When Al2 Co3 V1 (P4/mmm) (ε_[001] = +1.2%, uniaxial) is calculated with GGA-PBEsol, the D(E) averaged from about 0.2 eV below to about 0.2 eV above E_F is 0.739 states/eV per atom, the spin polarisation near the Fermi level is 55.01 %, the max. atomic spin moment m_s is 0.694 μB, the strain energy E_s is 0.902 meV atom⁻¹ and the uniaxial tensile stress (negative in compression) is 1.931 GPa.